Simulation summary

NdEr3S6 (space group No. 11), Zr_Nd; r2SCAN with HSE06 band edges (remark: further charges may be stable); emission width at 300 K (hole capture at charge 0) 0.31 eV
LiSi2N3 (space group No. 36), V_Li, at the chemical potential limit most favorable to the defect; r2SCAN with HSE06 band edges (remark: further charges may be stable); formation energy with Fermi level in mid gap 0.49 eV